{"formula": "Sr2CN2F2", "sg": "P-3m1", "case": "[1-100] axis strained by +1%, remaining dimensions unchanged", "xc": "DFT-HSE06", "remark": "without LO-TO splitting", "top optical phonon [cm⁻¹]": 2146}